Calculated properties

## RhCuGa2 (Cmme), pair: Cu Ga
PET-MAD, in a cluster expansion on structures that the potential relaxed and DFT didn't results
disordering temperature by a learned potential's cluster expansion: 2380 K
share of antisites at 1000 K by a learned potential's cluster expansion: 1.9 %
ordering energy by a learned potential's cluster expansion: 94 meV per atom

## monoclinic BaSnI4 (P2/c)
HSE06 hybrid DFT results
computed band gap: 3.17 eV